Computed values

With transition-state theory on rev-vdW-DF2//r2SCAN+rVV10 (no better than guessing on published processes), we obtain for the initial uptake of RuO4 after the inhibitor butylamine (100 Pa; a layer with a one-molecule gap in each cell wherever it stays) on bare TiN(100) versus amorphous Si3N4 with 4.3 NH2 and 4.3 NH per nm² (precursor at 10 Pa) (remark: this method missed its lab check on sticking probabilities; first steps on ideal surfaces, not a film's selectivity; one patch of a glass that a learned potential made; the slab has a lower form; this approach missed its lab check on selectivity; uptake on Si3N4 is rough; uptake on TiN(100) is rough) a decades of uptake selectivity, TiN(100) over Si$_{3}$N$_{4}$, at 150 °C of 9.5 and a decades of uptake selectivity, TiN(100) over Si$_{3}$N$_{4}$, at 250 °C of 9.0.
Calculations on an O atom (bonded to 2 In and 2 Zn; 3.46 Å from the defect) at interstitial H (charge -1; as H on metal; nearest metals Zn at 1.5 Å, Ga at 2.1 Å, In at 3.3 Å, Zn at 3.4 Å and Ga at 3.5 Å) in amorphous In-Ga-Zn oxide (In:Ga:Zn = 1:2:1) with r²SCAN (remark: such values missed their lab check; a learned potential made the glass; usually not the lowest form at this charge; includes a lasting rearrangement of the glass; the sign means little, as η is near 1) yield a ¹⁷O NMR quadrupolar coupling parameter C_Q of 2.59 MHz and a quadrupole asymmetry parameter η of 0.95.
Calculations on the O atom (of those within 4 Å) whose 1s level changes most at interstitial H (charge -1) in amorphous In-Ga-Zn oxide (In:Ga:Zn = 3:1:1) with r2SCAN ΔSCF (remark: not checked against measurements; a learned potential made the glass; most sites include a lasting rearrangement of the glass; most sites probably have a lower form) yield a 1σ width of the O 1s core-level shift (CLS) distribution for 16 sites of 0.41 eV.
Calculations on the gas-phase dissociative electron attachment e⁻ + GeMe3(CH2tBu) → GeMe3 + CH2tBu⁻ with ωB97M-V//ωB97X-D3(BJ) (remark: not checked against measurements) yield a thermochemical reaction threshold ΔE(0 K) of 3.20 eV.
Calculations on an adlayer of CO on Mo(110) (1.12 nm² cell) with rev-vdW-DF2 (remark: a forced packing, past saturation; lies above a mixture of thinner and denser layers in rev-vdW-DF2) yield a work function for an areal density of 15.2 adsorbates per nm² of 6.94 eV and an average QTAIM (Bader) charge per adsorbate at 15.2 nm⁻² of -0.35 e.
With optB88-vdW//r2SCAN+rVV10, we obtain for the reaction [CH3O3S]* + HfCl4 → Cl* + [CH3O3S]HfCl3 at a full inhibitor layer of methanesulfonic acid (bound by MeSO3H + OH* → CH3SO3* + H2O; 3.4 per nm²) on amorphous SiO$_{2}$ surface bearing 4.1 OH groups per nm² (simulation cell cross-section 1.45 nm²) (remark: not checked against measurements; one patch of a glass that a learned potential made; the slab has a lower form) an apparent activation energy relative to the separated reactants of -0.02 eV, an activation barrier from the adsorbed state of 1.25 eV, a ΔE$_{rxn}$ (separated reactants → adsorbed products) of -0.80 eV and a ΔE$_{r}$ for non-interacting reactants going to non-interacting products of 0.59 eV.
Calculations on the reaction SiH2Cl* + H* → SiH2* + HCl(g) (elimination from an adsorbed fragment; the group's Cl leaves with the other site's H) at the two atoms of one dimer (Ge-SiH2Cl and Ge-H) on otherwise hydrogen-terminated Si(001) 2x1 surface (periodic surface cell, 2.36 nm²) with HSE06-D3(BJ)//r2SCAN+rVV10 (remark: not checked against measurements; a lower path may exist) yield an activation energy from the start of the reaction path of 2.80 eV.
Calculations on the gas-phase reaction Ga(dmap) + H2O → Ga(OH) + Hdmap (dmap: 1-dimethylamino-2-propoxo) with transition-state theory on r2SCAN-D4//PBE0-D3(BJ) (remark: not checked against measurements; the saddle lies below the separated products; the reactants first form a complex; the barrier from the reactants' complex may be much higher) yield a decadic logarithm of the rate per molecule (s⁻¹) at T = 200 °C with 100 Pa of the co-reactant of 4.1, a decadic logarithm of the rate per molecule (s⁻¹) at T = 300 °C with 100 Pa of the co-reactant of 4.1 and a decadic logarithm of the rate per molecule (s⁻¹) at T = 400 °C with 100 Pa of the co-reactant of 3.8.
Calculations on the reaction HCl(g) → Cl(surface) + 1/2 H2(g) on bare GaAs(110) following chlorine adsorption, 13.3 × 10¹⁴ cm⁻² Cl added (1.35 nm^2 surface supercell) with r2SCAN+rVV10 (remark: this method missed its lab check on metals; a rebuilt layer, which a real surface needn't reach) yield an average reaction energy from zero to this coverage of -0.64 eV.
Calculations on the gas-phase dissociative ionization e⁻ + GaMe2(nPr) → GaMe2⁺ + nPr + 2 e⁻ with PBE0-D3(BJ)//ωB97X-D3(BJ) (remark: not checked against measurements) yield a thermochemical reaction threshold ΔE(0 K) of 8.84 eV.
With harmonic transition-state theory on optB88-vdW//rev-vdW-DF2, we obtain for the reaction NH3* + F* → NH2* + HF* on Rh(111) precovered with 6.0 N per nm² (cell cross-section 1.01 nm^2) (remark: the same calculation in rev-vdW-DF2 missed its lab check on clean surfaces' barriers; the layer rearranges into a lower form than its reference; the layer has a lower arrangement that the search missed) a log10(k$_{rev}$/s⁻¹) at 300 °C, per site at unit coverages of 8.1.
Calculations on Bi⁻ production from gas-phase BiO by electron attachment with O atom loss with B2GP-PLYP-D3(BJ)//ωB97X-D3(BJ) (remark: not checked against measurements) yield a thermochemical reaction threshold ΔE(0 K) of 2.73 eV.
Calculations on aqueous-phase ligand substitution ([Ag(H$_{2}$O)$_{5}$]⁺ + C$_{2}$H$_{3}$N$_{3}$ → [Ag(C$_{2}$H$_{3}$N$_{3}$)(H$_{2}$O)$_{2}$]⁺ + 3 H$_{2}$O) (ligand, in any protonation state: 1,2,4-triazole) with LC-ωPBE-D3(BJ)/SMD//B3LYP-D4 with no outer waters (remark: the same calculation in ωB97M-V/SMD missed its lab check; the method's mean absolute error on like measurements is 8.8 log units; a structure keeps a stray imaginary mode) yield a lg K for complex formation at 25 °C of 6.5.
Calculations on gaseous Co(mmp)3 (mmp: 1-methoxy-2-methyl-2-propoxo) with PBE0-D3(BJ) (remark: a ground state's spin is unsure) yield a triplet energy relative to the quintet of 22.0 kJ/mol and an energy of the broken-symmetry singlet relative to the quintet of 62.9 kJ/mol.
With rev-vdW-DF2 on r2SCAN+rVV10 geometries, we obtain for a lone molybdenum (Mo) atom on free-standing monolayer h-BN with an isolated B vacancy, lattice stretched 6% in both in-plane directions (remark: the same calculation in r2SCAN+rVV10 missed its lab check) a binding energy at the most stable site, relative to the free atom (positive = bound) of 10.19 eV, a ΔE$_{TS}$ for atom permeation, referenced to the gas-phase atom of -9.74 eV, an energy at the most stable site relative to an adatom on the pristine sheet of -9.87 eV and a relative energy of the pass-through transition state (zero: adatom on pristine sheet) of -9.42 eV.
Calculations on single Mo atom on freestanding 1H-MoS$_{2}$ monolayer with two adjacent S vacancies in the top S layer (adsorption from the upper side, relaxed) with r2SCAN+rVV10 (remark: this method missed its lab check) yield a z coordinate relative to the sheet's mid-plane of 1.87 Å.